According to HSE, OPScSe2Te in P1, no. 1 has an effective mass of electrons of 0.91 m₀.
At the PBEsol+D3(BJ) level, Mg2O6SiSn in R3, no. 146 shows an effective mass of electrons of 0.36 m₀.